Simulation summary

bare Cu(111) substrate, ordered monolayer of C6H6O (R-OH → RO* + ½ H2, R = phenyl), 4.55 × 10¹⁴ molecules/cm², 2 per cell by rev-vdW-DF2 (remark: not checked against measurements) -> reaction energy per molecule (from the uncoated surface and the gas, negative if favourable) -0.55 eV, reaction energy per area (from the uncoated surface and the gas, negative if favourable) -2.5 eV/nm², work function of the uncoated surface 5.07 eV
bare (0001)-oriented α-Al₂O₃ substrate, ordered monolayer of the carboxylic acid C12H22O2 (R-COOH → RCOO* + H*, R = undec-10-enyl, H* on a surface anion), 5.11 × 10¹⁴ molecules/cm², 1 per cell by rev-vdW-DF2 (remark: not checked against measurements) -> reaction energy per molecule (from the uncoated surface and the gas, negative if favourable) -2.95 eV, reaction energy per area (from the uncoated surface and the gas, negative if favourable) -15.1 eV/nm²